Simulation summary

DFT-r2SCAN run on AlCV₂ MAX phase (P6₃/mmc), Si_Al, 1 in 8 finished: cell length a = 2.887 Å, lattice constant c = 13.00 Å, average nearest-neighbor distance at the 12-coordinate dopant site = 2.772 Å, relative variation of the volume per atom = -0.835 %
DFT-PBEsol run on C₃Ge₂Si₄Sn(112̄0) (R3m), 5.3 Å film finished: computed E_gap = 0.00 eV
DFT-PBEsol run on willemite-II N₄Si₃, O_N, 1 in 16 finished: computed widest gap in the density of states around EF = 3.666 eV, computed E_gap (HOMO-LUMO) = 0.000 eV [lab value: undoped N4Si3 (amorphous): band gap 5.0 eV (approximate value)]
PBE+D3(BJ) run on SnGe3 (P3m1), Sb substituting for Ge (next to 1 Ge and 3 Sn), 1 in 27 finished: substitution energy = 0.49 eV
DFT-PBEsol run on CoRh (P6̄m2) finished: cell volume per atom = 12.3 Å^3/atom
PBE+D3(BJ) run on Bi₂Te₃ (R3̄m), 2D form, 3 layers finished: cleavage energy = 0.46 J/m2
DFT-PBEsol run on SiSn (R-3m), (10-11) surface, 3.6 Å film, hydrogen-capped finished: excess energy per unit surface area vs. the bulk and free H₂ molecules = 0.424 J/m2
DFT-PBE run on AgCdSb₃ (I4mm), 2D form, 2 layers finished: electronic density of states near the Fermi level (within about 0.2 eV) = 0.461 states/eV per atom
DFT-HSE06 run on MgS₃Zn₂(112̄0) (P3m1), 3.9 Å film finished: ionization energy = 6.87 eV
MACE-MPA-0 (machine-learned potential) run on C₂TiV (R3̄m) finished: formation enthalpy = -0.71 eV per atom
DFT-PBEsol run on WMoN (I41md), (110) surface, 4.5 Å film finished: electronic density of states near the Fermi level (within about 0.2 eV) = 0.966 states/eV per atom
DFT-PBEsol run on ordered Si₀.₃₇₅Ge₀.₆₂₅ (P4̄3m) finished: bulk modulus K = 78 GPa
DFT-PBEsol run on ordered Sn₀.₅Si₀.₅O₂(010) (Cmmm), 9.7 Å film finished: specific surface energy = 1.35 J/m2
r2SCAN+rVV10 run on rhodochrosite (CMnO₃), neutral Fᵢ, 40-atom cell finished: computed widest gap in the density of states around EF = 1.329 eV, computed E_gap (HOMO-LUMO) = 0.456 eV
MEAM (force field) run on WNi4 (I4/m), (110) surface, 8.0 Å film finished: specific surface energy = 1.88 J/m2
DFT (LDA) run on Mo₂Nb₂W(101̄1) (R3̄m), 11.3 Å film finished: electronic density of states near the Fermi level (within about 0.2 eV) = 0.770 states/eV per atom
DFT-PBE run on fcc Pt, neutral Hᵢ, 27-atom cell finished: electronic density of states near the Fermi level (within about 0.4 eV) = 1.422 states/eV per atom
MACE-MPA-0 (machine-learned potential) run on WRe2S3Se3, sheet finished: formation enthalpy = -0.43 eV per atom
DFT-PBE run on AgAl(112̄0) (R3̄m), 10.2 Å film finished: electronic density of states near the Fermi level (within about 0.2 eV) = 0.384 states/eV per atom
GFN1-xTB (tight binding) run on MoNbSSe₃ (P3m1) finished: electronic density of states near the Fermi level (within about 0.4 eV) = 0.562 states/eV per atom
DFT-PBE run on rock-salt NbC (Fm-3m), neutral C vacancy, 32-atom cell finished: mean outward relaxation of the nearest neighbours around the defect = 0.116 Å, maximum host-atom displacement = 0.116 Å
DFT (LDA) run on MoSTe (R3m), 2D form, 1 layer (remark: doubtful) finished: electron affinity = 4.95 eV
SevenNet-0 (machine-learned potential) run on ordered Cd₀.₇₅Zn₀.₂₅Te (P4̄3m) finished: formation enthalpy = -0.48 eV per atom
HSE06@PBE run on HfO₄Sn(110) (I4₁md), 4.8 Å film finished: ionization energy = 9.00 eV